| formula | theory | remark | energy change on exchange with a top-layer atom [eV] |
|---|---|---|---|
| isolated Cu adatom on Ta(110) with 25% Ag in the top layer | r²SCAN+rVV10 | the added element's arrangement is assumed | -0.538 |
| isolated Mo adatom on Ru(0001) with 25% In in the top layer | PBEsol | the added element's arrangement is assumed | -1.304 |
| isolated Mo adatom on Co(0001) with 25% Mg in the top layer | RPBE | the adatom is metastable, as it's lower once it enters or rearranges the surface; the added element's arrangement is assumed | -0.325 |
| isolated Ru adatom on W(110) with 25% Mg in the top layer | r²SCAN+rVV10 | the added element's arrangement is assumed | -0.811 |
| single Ir adatom on Ir(111) with 25% of the surface-layer atoms replaced by Pb | r²SCAN+rVV10 | a lower site may have been missed; the adatom is metastable, as it's lower once it enters or rearranges the surface; the added element's arrangement is assumed | -2.849 |
| a single Cu adatom on Mo(110) with Pd in a quarter of its top layer | r²SCAN+rVV10 | the added element's arrangement is assumed | -0.377 |
| isolated Ru adatom on Cu(111) with 25% Ge in the top layer | r²SCAN+rVV10 | functionals disagree on its spin; the added element's arrangement is assumed | -2.115 |